Calculated properties

Calculations on H at an interstitial site complexed with Hf-site W in m-hafnium oxide (charge 0, spin 1/2, about C1 symmetry, nucleus: O with 1 H at 2.07 Å, 3 Hf at 2.09 to 2.26 Å and 1 W at 2.13 Å, 2.13 Å from the atom with the most spin) with r²SCAN on HSE06 geometries (remark: in a test radical the isotropic part was over 25% off the all-electron value) yield an isotropic ¹⁷O hyperfine constant A$_{iso}$ of 0.13 MHz and an anisotropic ¹⁷O hyperfine coupling constant b (A∥ = a + 2b) of -3.85 MHz.

Calculations on Y on Al's site next to Zn on Al's site in α-Al2O3 in R-3c (charge +2, spin 3/2, about C1 symmetry, nucleus: O with 4 Al at 1.88 to 2.04 Å, 2.45 Å from the atom with the most spin) with DD-PBE0 on HSE06 geometries (remark: the ground state is unsure) yield an isotropic ¹⁷O hyperfine constant A$_{iso}$ of -7.81 MHz, an anisotropic ¹⁷O hyperfine coupling constant b (A∥ = a + 2b) of -7.55 MHz, a ¹⁷O quadrupole coupling constant of -1.14 MHz and a N↑ − N↓ in the atom's Voronoi cell of 0.127 electrons.

With r²SCAN on HSE06 geometries, we obtain for Ca on Zr's site next to F on O's site in monoclinic ZrO2 in P21/c (charge 0, spin 1/2, on the O site with 3 Zr at a mean 2.09 Å, about C1 symmetry, nucleus: O with 2 Zr at 2.06 to 2.14 Å, 1 O at 2.13 Å and 1 Ca at 2.36 Å, with the most spin) (remark: this charge is never the stable one; in a test radical the isotropic part was over 25% off the all-electron value) an isotropic ¹⁷O hyperfine constant A$_{iso}$ of -79.6 MHz and an anisotropic ¹⁷O hyperfine coupling constant b (A∥ = a + 2b) of -91.2 MHz.